Calculated properties

Crystal & Space group & Case & Method & Remark & Result \\
\hline
NbMoSSeTe$_{2}$ & P3m1 & 2/2 superlattice & PBE & - & density of states within about 0.4 eV of the Fermi level 0.447 states/eV per atom; largest spin moment on one atom 0.000 μB \\
ZrSSe & - & nanosheet, two monolayers stacked with a 180° twist, sulfur above selenium & optB88-vdW & doubtful & electron affinity 5.68 eV \\
Ti₂TaNbCu₂Ru₂ & #25 & 2/2 SL & MACE-MPA-0 (machine-learned potential) & - & bulk modulus 174 GPa \\
GeSiO4 & P21 & - & MACE-MPA-0 (machine-learned potential) & - & energy of formation -2.38 eV per atom \\